DFT results

When the reaction O-H* + Y(MeCp)3 → O-Y(MeCp)2* + MeCpH (Y(MeCp)3 = tris(methylcyclopentadienyl)yttrium) at a full inhibitor layer of butanethiol (bound by BuSH + OH* → C4H9S* + H2O; 3.3 per nm²) on amorphous HfO2 with 6.7 OH per nm² (1.19 nm² cell) is calculated with optB88-vdW//r²SCAN+rVV10 (remark: not checked against measurements; a spectator ligand has slipped on or left its metal; a surface atom is drawn up, over an unknown barrier; one patch of a glass that a learned potential made), the reaction energy (from the separated reactants to the adsorbed products) is 0.28 eV.
We ran optB88-vdW//r²SCAN+rVV10 on the reaction Si-H* + Hf(NEtMe)4 → Si-NEtMe* + HfH(NEtMe)3 (Hf(NEtMe)4 = tetrakis(ethylmethylamido)hafnium) on α-cristobalite SiO2(101) with 4.9 Si-H per nm² (1.63 nm² cell) (remark: not checked against measurements) and found that its reaction energy (from the separated reactants to the adsorbed products) is -0.32 eV, its reaction energy (from the separated reactants to the separated products) is 0.13 eV and its desorption energy of the gaseous product is 0.46 eV.
When the reaction Ru(tmm)(CO)3 → Ru(tmm)(CO)3* (between the inhibitors; Ru(tmm)(CO)3 = tricarbonyl(trimethylenemethane)ruthenium) at a full inhibitor layer of (dimethylamino)dimethyl(octyl)silane (bound by SiMe2(nOct)(NMe2) → SiC12H28N* + ½ H2; 1.9 per nm²), less one molecule per cell, on clean Ru(0001) surface (1.57 nm² surface unit cell) is calculated with r²SCAN+rVV10 (remark: not checked against measurements; the reference layer relaxed to a lower form), the reaction energy (from the separated reactants to the adsorbed products) is -3.35 eV.
We ran r²SCAN+rVV10 on the reaction SiH3(NSi2H6) → SiH2(NSi2H6)* + H* at a full inhibitor layer of aniline (bound by aniline → C6H6N* + ½ H2; 2.7 per nm²), less one molecule per cell, on clean W(110) surface (1.48 nm² surface unit cell) (remark: not checked against measurements) and found that its reaction energy (from the separated reactants to the adsorbed products) is -4.73 eV.
We ran rev-vdW-DF2//r²SCAN+rVV10 on the reaction Ru(EtCp)2 → Ru(EtCp)* + EtCp* (Ru(EtCp)2 = bis(ethylcyclopentadienyl)ruthenium) on clean Cu(110) surface (1.08 nm² surface unit cell) (remark: not checked against measurements) and found that its reaction energy (from the separated reactants to the adsorbed products) is -1.52 eV.
We ran optB88-vdW//r²SCAN+rVV10 on the reaction O-H* + MoO2(acac)2 → O-MoO(OH)(acac)2* (MoO2(acac)2 = bis(acetylacetonato)dioxomolybdenum) on monoclinic ZrO$_{2}$($\bar{1}$11), hydroxylated (4.5 bridging OH per nm²) (1.33 nm² surface unit cell) (remark: not checked against measurements; other bonds change too) and found that its reaction energy (from the separated reactants to the adsorbed products, with the surface annealed) is -2.05 eV.
When the reaction [C5HF6O2]* + MoO2Cl2 → Cl* + [C5HF6O2]MoO2Cl* at a full inhibitor layer of hexafluoroacetylacetone (enol) (bound by Hhfac → C5HO2F6* + ½ H2; 2.8 per nm²), less one molecule per cell, on bare TiN(100) slab (1.78 nm² surface unit cell) is calculated with r²SCAN+rVV10 (remark: not checked against measurements; in the adsorbed product the ligand only bridges to the surface; its electronic state is in doubt; other bonds change too), the reaction energy (from the separated reactants to the adsorbed products) is -4.30 eV.
When the reaction O-H* + MoO2(acac)2 → O-MoO2(acac)* + Hacac (MoO2(acac)2 = bis(acetylacetonato)dioxomolybdenum) at a full inhibitor layer of bis(dimethylamino)dimethylsilane (bound by SiMe2(NMe2)2 + H* → SiC4H12N* + C2H7N; 1.8 per nm²), less one molecule per cell, on amorphous Al$_{2}$O$_{3}$ with 7.2 OH/nm² (1.11 nm² surface unit cell) is calculated with rev-vdW-DF2//r²SCAN+rVV10 (remark: not checked against measurements; one patch of a glass that a learned potential made; the slab has a lower form), the reaction energy (from the separated reactants to the adsorbed products) is -1.48 eV and the reaction energy (from the separated reactants to the separated products) is -0.75 eV.
When the reaction C4H7O2* + H2O → nPrCOOH + OH* at a full inhibitor layer of butanoic acid (bound by nPrCOOH + NH2* → C4H7O2* + NH3; 4.3 per nm²) on amorphous Si$_{3}$N$_{4}$ film surface with NH$_{2}$ and NH site densities of 4.3 and 4.3 nm⁻², respectively (1.16 nm² surface unit cell) is calculated with rev-vdW-DF2//r²SCAN+rVV10 (remark: r2SCAN+rVV10 missed its lab check on layers' densities and losses; its edge-sharing tetrahedra may be unusually reactive; one patch of a glass that a learned potential made; the slab has a lower form), the reaction energy (from the separated reactants to the adsorbed products) is -0.44 eV, the reaction energy (from the separated reactants to the separated products) is 0.09 eV and the desorption energy of the gaseous product is 0.53 eV.
We ran HSE06-D3(BJ)//r²SCAN+rVV10 on the reaction [C4H9O3P]H* + Hf(NMe2)4 → [C4H9O3P]Hf(NMe2)3* + HNMe2 (Hf(NMe2)4 = tetrakis(dimethylamido)hafnium) at a full inhibitor layer of butylphosphonic acid (bound by BuPO3H2 + OH* → PC4H10O3* + H2O; 3.4 per nm²), less one molecule per cell, on a-MoO$_{3}$ with 4.1 OH/nm² (Mo native oxide model) (1.46 nm² surface unit cell) (remark: not checked against measurements; its electronic state is in doubt; may be too low, as electrons probably enter the slab's coarsely sampled conduction band; one patch of a glass that a learned potential made; the reference layer relaxed to a lower form) and found that its reaction energy (from the separated reactants to the adsorbed products) is -3.27 eV and its reaction energy (from the separated reactants to the separated products) is -1.95 eV.